Computed values

compound, case, method, remark, result
reaction N2H4* + Cl* → NH2NH* + HCl* on Mo(110) precovered with 8.9 Cl per nm², 1.12 nm² cell, rev-vdW-DF2, "the barrier may be too high, as the path starts above the reactants' lowest state; the layer rearranges into a higher form than its reference, and a lower one may exist", "nitrogen-hydrogen distance in the activated complex (bond being broken) 1.32 Å; length of the forming H-Cl bond in the transition state 1.53 Å; magnitude of the imaginary vibrational wavenumber at the saddle point, slab kept rigid 479 cm⁻¹; Q_ads^TS (Bader, net) -0.51 e; ZPE correction to Ea,fwd -0.20 eV"
"H transfer from adsorbed NH3 to adsorbed acac, giving Hacac* + NH2*, on Ni(111)", "Hacac: acetylacetone (enol), acac: acetylacetonate", rev-vdW-DF2, -, "nitrogen-hydrogen distance in the activated complex (bond being broken) 1.49 Å; length of the forming O-H bond in the transition state 1.10 Å; magnitude of the imaginary vibrational wavenumber at the saddle point, slab kept rigid 370 cm⁻¹; Q_ads^TS (Bader, net) -0.92 e; ZPE correction to Ea,fwd -0.14 eV"